DFT results

Within r2SCAN meta-GGA, monoclinic N8 Sc3 Ti4 in C2/m, no. 12 is found to have a calculated electronic band gap of 0.00 eV.
Within r2SCAN+rVV10, monoclinic O5 Ti1 W1 in P2$_1$/c, no. 14 (nonmagnetic calculation) is found to have a calculated electronic band gap of 2.80 eV.
triclinic Ca1 Cu1 Mg1 Se4 V1 in P1, no. 1 was studied in r2SCAN meta-GGA, where its calculated electronic band gap equals 0.15 eV.
Experimentally, MgSe (zincblende, F-43m) has a band gap of 4.0 eV. Within DD-RSH-CAM with spin-orbit coupling, tetragonal MgSe (magnesium selenide) in P4$_2$/mnm, no. 136 is found to have a calculated electronic band gap of 4.55 eV.
tetragonal Be8 Co2 Mg1 Si1 in P$\bar{4}$m2, no. 115 was studied in r2SCAN meta-GGA, where its calculated electronic band gap equals 0.00 eV.
Al2CS in P-3m1 was studied in HSE06 hybrid DFT, where its calculated electronic band gap equals 3.36 eV.
Within r2SCAN meta-GGA, monoclinic NbPO$_5$ (niobium oxyphosphate) in C2/c, no. 15 is found to have a calculated electronic band gap of 3.03 eV.
Within r2SCAN meta-GGA, orthorhombic Ca3 O5 Ru1 in Pmma, no. 51 is found to have a calculated electronic band gap of 0.95 eV.
PtAlCrSe4 in P-3m1 was studied in r2SCAN+rVV10, where its calculated electronic band gap equals 0.00 eV.
orthorhombic Ni1 Sc1 Se1 in Pnma, no. 62 was studied in r2SCAN+rVV10, where its calculated electronic band gap equals 0.00 eV.
Measurements on ZnO (P63mc) find a band gap of 3.34 eV. Within HSE06 hybrid DFT, ZnO in I-43m is found to have a calculated electronic band gap of 2.99 eV.
orthorhombic Ce1 O3 Y1 in Pnma, no. 62 was studied in HSE06 hybrid DFT, where its calculated electronic band gap equals 3.98 eV.